wet-etch step in which HF and H3O⁺ in water jointly break the Si-N bond of the SiCN cluster model Si(CH3)(NH2)2-NHSiH3, 3 extra explicit H2O, [preassociated etchant] = 1 M, associative mechanism by LC-ωPBE-D3(BJ)/SMD//B3LYP-D4 (remark: this method missed its lab check; probably overstates the barrier, as another protonated group would leave first; another path, with a much lower barrier, may be taken instead; ωB97M-V's Si-N barriers are far below those from measured etch rates) -> Gibbs energy barrier at 25 °C (largest rise from the reactants or any minimum reached first) 49.0 kJ/mol, log10 of the Eyring rate per bond in s⁻¹ (25 °C, 1 mol/L of preassociated etchant) 4.2
oxidation of the Si-Si bond in the silicon cluster model Si(OH)3-SiH3 by H2O2 in aqueous solution, extra explicit H2O: 4, etchant: 1 mol/L, path: alternative to lowest found, mechanism: multistep oxidation by LC-ωPBE-D3(BJ)/SMD//B3LYP-D4 (remark: this method missed its lab check) -> Gibbs energy barrier at 25 °C (largest rise from the reactants or any minimum reached first) 115.8 kJ/mol
the aqueous cleavage of the Ge-Si bond of Ge(SiH3)2F-SiH3 (a cluster model of SiGe) by water, 3 further explicit waters, in pure water, associative path by ωB97M-V/C-PCM//B3LYP-D4 (remark: this method missed its lab check; ωB97M-V's barriers for Ge and SiGe are far above those from measured etch rates) -> Gibbs energy barrier at 25 °C (largest rise from the reactants or any minimum reached first) 175.2 kJ/mol, log10 of the Eyring rate per bond in s⁻¹ (25 °C, in pure water) -17.9
aqueous Si–Si hydrolysis of the silicon model cluster SiH2(OH)–SiH(SiH3)2, 3 additional explicit water molecules, pure water, direct pathway without an adduct by ωB97M-V/SMD//B3LYP-D4 (remark: this method missed its lab check) -> Gibbs energy barrier at 25 °C (largest rise from the reactants or any minimum reached first) 81.0 kJ/mol, log10 of the Eyring rate per bond in s⁻¹ (25 °C, in pure water) -1.4
Si–O hydrolysis (cluster: Si(OSiH3)(OH)2-OSiH3, model for: SiO2, reagent and solvent: water), associative reaction in pure water with 3 more waters included explicitly by ωB97M-V/C-PCM//B3LYP-D4 (remark: this method missed its lab check) -> Gibbs energy barrier at 25 °C (largest rise from the reactants or any minimum reached first) 96.2 kJ/mol, log10 of the Eyring rate per bond in s⁻¹ (25 °C, in pure water) -4.1
the aqueous cleavage of the Si-O bond of Si(OSiH3)(CH3)2-OSiH3 (a cluster model of a low-k organosilicate) by water (helped by H3PO4), 3 further explicit waters, etchant at 1 mol/L, an alternative to the lowest path found, associative path by ωB97M-V/SMD//B3LYP-D4 (remark: this method missed its lab check) -> Gibbs energy barrier at 25 °C (largest rise from the reactants or any minimum reached first) 110.7 kJ/mol
the aqueous cleavage of the Si-N bond of Si(OH)3-NH2 (a cluster model of silicon nitride) by water (helped by NH3), 3 further explicit waters, etchant at 1 mol/L, associative path by ωB97M-V/SMD//B3LYP-D4 (remark: this method missed its lab check; ωB97M-V's Si-N barriers are far below those from measured etch rates) -> Gibbs energy barrier at 25 °C (largest rise from the reactants or any minimum reached first) 44.3 kJ/mol, log10 of the Eyring rate per bond in s⁻¹ (25 °C, 1 mol/L of etchant) 5.0, log10 of the second-order Eyring rate constant per bond in L mol⁻¹ s⁻¹ (25 °C, dilute limit) 5.0
H2NCH2CH2NH2-assisted aqueous reaction Si(NH2)3-NHSiH3 + H2O (Si–N cleavage, silicon nitride cluster model), 3 extra explicit H2O, [etchant] = 1 M, associative alternative to the lowest pathway found by r2SCAN-D4/SMD//B3LYP-D4 (remark: this method missed its lab check; ωB97M-V's Si-N barriers are far below those from measured etch rates) -> Gibbs energy barrier at 25 °C (largest rise from the reactants or any minimum reached first) 54.7 kJ/mol
cleavage of the Si–O bond by aqueous OH⁻ in the Si(OH)2F-OSi(OH)3 cluster model of SiO2, 1 further explicit water, etchant at 1 mol/L, associative path by r2SCAN-D4/SMD//B3LYP-D4 (remark: this method missed its lab check; with so few waters the separated reactants lie too high, so the etchant seems too reactive) -> Gibbs energy barrier at 25 °C (largest rise from the reactants or any minimum reached first) 43.8 kJ/mol, log10 of the Eyring rate per bond in s⁻¹ (25 °C, 1 mol/L of etchant) 5.1
splitting of GeH3-OH at its Ge-O bond by HF2⁻ dissolved in water, 3 extra explicit H2O, [etchant] = 1 M, associative alternative to the lowest pathway found by DLPNO-CCSD(T)/CBS//B3LYP-D4 plus ωB97M-V/SMD solvation (remark: this method missed its lab check; rough, as a constrained structure stands in for a saddle) -> Gibbs energy barrier at 25 °C (largest rise from the reactants or any minimum reached first) 63.7 kJ/mol
Ge–Si hydrolysis (cluster: Ge(OH)3-SiH3, model for: SiGe, reagent and solvent: water), competing direct path, no adduct formed, not the lowest path found, 3 extra explicit waters, pure water by LC-ωPBE-D3(BJ)/SMD//B3LYP-D4 (remark: this method missed its lab check; ωB97M-V's barriers for Ge and SiGe are far above those from measured etch rates) -> Gibbs energy barrier at 25 °C (largest rise from the reactants or any minimum reached first) 184.4 kJ/mol
cleavage of the Si–O bond by aqueous H2F3⁻ in the Si(OSiH3)(OH)2-OSiH3 cluster model of SiO2, 3 additional explicit H₂O, etchant at 1 mol L⁻¹, associative reaction path by r2SCAN-D4/SMD//B3LYP-D4 (remark: this method missed its lab check) -> Gibbs energy barrier at 25 °C (largest rise from the reactants or any minimum reached first) 41.5 kJ/mol, log10 of the Eyring rate per bond in s⁻¹ (25 °C, 1 mol/L of etchant) 5.5